First-principles data

* MgV4O10·4H2O (101) surface [P-1], top layer OH, then H: r2SCAN+U outer atoms move out from slab middle (H) -0.06 Å, outer atoms move out from slab middle (O) -0.33 Å
* CuY2O4 (111) surface [Cmce], top layer a half-occupied layer of O, then 2 Y: r2SCAN outer atoms move out from slab middle (O) -0.19 Å
* Zn2Ba3P4 (010) surface [C2/m], top layer Zn2Ba3P4, then Zn2Ba3P4: r2SCAN+rVV10 outer atoms move out from slab middle (Ba) -0.06 Å, outer atoms move out from slab middle (P) -0.03 Å, outer atoms move out from slab middle (Zn) -0.19 Å
* Cr2Hf2C3 (31-1) surface [C2/m], top layer Cr, then Hf2C3: r2SCAN outer atoms move out from slab middle (Cr) -0.29 Å
* hexagonal Li3P (10-11) surface, top layer Li, then 2 Li: r2SCAN outer atoms move out from slab middle (Li) -0.35 Å
* CrOBr (001) surface [Pmmn], top layer Br, then Cr: r2SCAN+U+rVV10 outer atoms move out from slab middle (Br) 0.00 Å
* Li3Cs2I5 (001) surface [C2/m], top layer a half-occupied layer of Li, then I: r2SCAN+rVV10 outer atoms move out from slab middle (Li) -0.57 Å
* Sc6C2NS3 [C2/m], (001) surface, ending in half a plane of S over 3 Sc: r2SCAN outer atoms move out from slab middle (S) -0.08 Å
* Cs2CrCl4 [I4/mmm], (001) surface, ending in CsCl over CrCl2: r2SCAN+rVV10 outer atoms move out from slab middle (Cs) -0.03 Å, outer atoms move out from slab middle (Cl) 0.00 Å
* UFeSi [Pnma], (001) surface, ending in U over Si: r2SCAN outer atoms move out from slab middle (U) -0.64 Å
* MoSi2-type PdZr2 (001) surface [I4/mmm], top layer a half-occupied layer of Pd, then Zr: r2SCAN outer atoms move out from slab middle (Pd) -0.34 Å
* FeNb4P (001) surface [P4/mcc], top layer a half-occupied layer of FeP, then 4 Nb: r2SCAN outer atoms move out from slab middle (Fe) 0.02 Å, outer atoms move out from slab middle (P) -0.12 Å
* SrCa(O2)2 [C2], (10-1) surface, ending in 2 O over SrCa: r2SCAN outer atoms move out from slab middle (O) 0.01 Å
* Fe5Co6Al [Immm], (011) surface, ending in half a plane of Al over Co: r2SCAN outer atoms move out from slab middle (Al) -0.11 Å
* Ba5Nb2O11 (110) surface [C2/c], top layer a half-occupied layer of Ba4O2, then O: r2SCAN outer atoms move out from slab middle (Ba) -0.26 Å, outer atoms move out from slab middle (O) -0.17 Å
* orthorhombic YFeO3 [Pnma], (001) surface, ending in O over 2 O and Y: r2SCAN+U outer atoms move out from slab middle (O) -1.37 Å
* TaTi5O12 (010) surface [C2/m], top layer 3 O, then Ti5TaO6: r2SCAN outer atoms move out from slab middle (O) 0.06 Å
* tetragonal Ni2BaAs2 (001) surface, top layer a half-occupied layer of Ba, then As: r2SCAN outer atoms move out from slab middle (Ba) -0.42 Å
* ScSiSe3 (0001) surface [R-3], top layer 3 Se, then Si: r2SCAN+rVV10 outer atoms move out from slab middle (Se) 0.01 Å
* Al4PdY5 (105) surface [P4/mmm], top layer Al4PdY5, then Al4PdY5: r2SCAN outer atoms move out from slab middle (Al) -0.06 Å, outer atoms move out from slab middle (Pd) -0.34 Å
* Cu2RhHf (112) surface [I4/mmm], top layer Cu2RhHf, then Cu2RhHf: r2SCAN outer atoms move out from slab middle (Rh) 0.00 Å, outer atoms move out from slab middle (Cu) -0.06 Å, outer atoms move out from slab middle (Hf) -0.07 Å
* La3Ge3Cl2 (100) surface [C2/m], top layer Cl, then Cl and La: r2SCAN+rVV10 outer atoms move out from slab middle (Cl) -0.20 Å
* AuThSi (0001) surface [P-6m2], top layer a half-occupied layer of Th, then AuSi: r2SCAN outer atoms move out from slab middle (Th) -0.39 Å
* WMg2O5 (100) surface [Cmcm], top layer WMg2O5, then WMg2O5: r2SCAN outer atoms move out from slab middle (W) 0.01 Å